With r²SCAN ΔSCF on r²SCAN+rVV10 geometries, we obtain for a surface Al atom (bonded to 6 O; 0.7 Å below the adsorbate-free surface's top heavy atom) beside reacted HCOOH (split into CHO2 (on Al) and H (on O)) on bare α-Al2O3(0001) (coverage 0.73 per nm²) (remark: other products may be lower) a XPS chemical shift of Al 2p3/2 from the substrate component of 0.05 eV, an initial-state component of the Al 2p3/2 binding energy shift with respect to the substrate line of -0.17 eV and a core-hole screening contribution to the Al 2p3/2 BE shift relative to the substrate signal of 0.22 eV.
Calculations on an Al atom (in C2H6Al; bonded to 2 C, and to 2 O of the surface) of reacted AlMe3 (split into C2H6Al (on O) and CH3 (on Si)) on amorphous SiO2 with 4.1 OH per nm² (coverage 0.69 per nm²) with r²SCAN ΔSCF on r²SCAN+rVV10 geometries (remark: not checked against measurements; one small patch, and a learned potential made the glass; the surface is metastable, as it has a lower form; other products may be lower) yield a ΔBE(Al 2p3/2) vs. Al bonded to 3 C in AlMe3(g) of -0.24 eV, an initial-state part of the Al 2p3/2 shift (relative to Al bonded to 3 C in gaseous AlMe3) of 0.56 eV and a final-state (screening) part of the Al 2p3/2 shift (relative to Al bonded to 3 C in gaseous AlMe3) of -0.80 eV.
Calculations on a surface Al atom (bonded to F and 3 N; 1.7 Å below the surface's top heavy atom; one of 3 alike) of partially F-terminated AlN(0001) (three F to every four top Al atoms) with PBEsol ΔSCF on r²SCAN+rVV10 geometries (remark: its lab check passed, but had no case like this; the slab has an unscreened polarization field; the slab's own field lowers the top's lines by roughly 0.55 eV against the substrate's) yield a XPS chemical shift of Al 2p3/2 from the substrate component of 0.01 eV.
Calculations on an Al atom (bonded to O and 2 C, and to Ni of the surface) of intact adsorbed AlMe2(OiPr) on bare NiAl(110) (coverage 1.08 per nm²) with RPBE ΔSCF on r²SCAN+rVV10 geometries (remark: its lab check passed, but had no case like this) yield a XPS chemical shift of Al 2p3/2 from the substrate component of 0.01 eV.
Calculations on a surface Al atom (bonded to 6 Ru and 3 Al, and to O of the adsorbate; level with the adsorbate-free surface's top heavy atom; one of 2 alike) beside intact adsorbed acetone on pristine RuAl (110) facet (coverage 1.00 per nm²) with RPBE ΔSCF on r²SCAN+rVV10 geometries (remark: its lab check passed, but had no case like this) yield a XPS chemical shift of Al 2p3/2 from the substrate component of 0.62 eV.
With r²SCAN ΔSCF on r²SCAN+rVV10 geometries, we obtain for an Al atom (bonded to 3 C) of gaseous tris(tert-butyl)aluminium (Al(tBu)3) (isolated molecule) (remark: its lab check passed, but lacked some of these elements) an Al 2p3/2 BE shift from Al with 3 bonded Cl neighbors in AlCl3 vapor of -3.98 eV, an initial-state part of BE(Al 2p3/2) − BE(2p3/2 of Al bonded to 3 Cl in AlCl3 gas) of -3.35 eV and a final-state relaxation contribution to the Al 2p3/2 chemical shift from aluminum bonded to 3 chlorine atoms in the free AlCl3 molecule of -0.63 eV.
With PBEsol ΔSCF on r²SCAN+rVV10 geometries, we obtain for an Al atom (bonded to 2 C and Cl, and to N of the surface) of intact adsorbed AlMe2Cl on amorphous Si3N4 slab terminated by NH2 (4.3 nm⁻²) and NH (4.3 nm⁻²) (coverage 0.86 per nm²) (remark: not checked against measurements; one small patch, and a learned potential made the glass; the surface is metastable, as it has a lower form) a ΔE_B(Al 2p3/2) relative to gaseous Me2AlCl (reference Al bound to 2 C and Cl) of -3.46 eV.